Task: estimate the rVV10 result for In2Ga2S3Se (Cm) (+2% biaxial strain in the (100) plane).
Answer: energy relative to the unstrained structure 5.505 meV atom⁻¹ and mean in-plane stress σ∥ (positive = tensile) 1.652 GPa

Q: What does r²SCAN give for FrLiHgS2 (I-4m2)?
A: The calculated min. direct gap is 1.517 eV.

Task: estimate the WC result for wurtzite GaN (uniaxial strain ∥ [1-100]: +1.2%).
Answer: calculated bandgap 1.84 eV
As measured, unstrained GaN (hexagonal, P63mc) has a band gap of 3.4 eV.

Q: What does HSE give for MoAlB4 (P6/mmm) (uniaxial strain ∥ [1-100]: -2.4%)?
A: The calculated bandgap is 0.00 eV.

Task: estimate the GGA-PBEsol result for Ba4BiAsO8 (Cmmm) (uniaxial strain ∥ [100]: +0.75%) (remark: without LO-TO splitting).
Answer: highest-frequency Γ mode without LO–TO splitting 644 cm-1

Q: What does GGA-PBEsol give for La2PtAg (P4/mmm)?
A: The mean atomic volume is 24.9 Å³/atom.

Task: estimate the HISS result for GaAl3P3Sb (Cm) (uniaxial strain ∥ [010]: -2%).
Answer: calculated min. direct gap 1.240 eV, energy relative to the unstrained structure 3.783 meV atom⁻¹ and uniaxial stress (+ tensile, − compressive) -2.753 GPa

Q: What does PET-MAD-S 1.6 (machine-learned potential) give for TiS (P63/mmc) (-3.6% uniaxial strain along [1-100])?
A: The lowest ω_opt(Γ) (< 0 if imaginary) is 219.2 cm-1.

Task: estimate the optB88-vdW result for MoSi2-type Cr2Al (-0.8% (110) biaxial strain).
Answer: density of states within about 0.2 eV of the Fermi energy 0.858 states/eV per atom, Fermi velocity averaged over the Fermi surface 2.719 10⁵ m/s, energy relative to the unstrained structure 1.972 meV atom⁻¹ and mean in-plane stress σ∥ (positive = tensile) -3.039 GPa

Task: estimate the GW (G0W0 from HSE06) result for HfSeH2 (R3m).
Answer: calculated bandgap 1.51 eV

Task: estimate the r²SCAN result for La6Te4SO (C2/m).
Answer: heat of formation -2.04 eV/atom

Task: estimate the BEEF-vdW result for Al3PAsSb (C222_1) (at p = 1.5 GPa).
Answer: mean atomic volume 24.1 Å³/atom